{"compound": "a shorted capacitor of polar (Pca21) Hf0.5Zr0.5O2 (001) between W(110) electrodes", "system": "8 cation planes thick, ordered alloy, bcc W strained to fit the film, abrupt single-domain model, polarization counted from cubic fluorite, with Sc in place of all the outermost cations and 1/2 O removed for each outermost cation at its top interface, polarized away from the top interface", "method": "r2SCAN+rVV10", "remark": "not checked against measurements", "out-of-plane polarization in the film's middle as a share of the bulk's [%]": 94}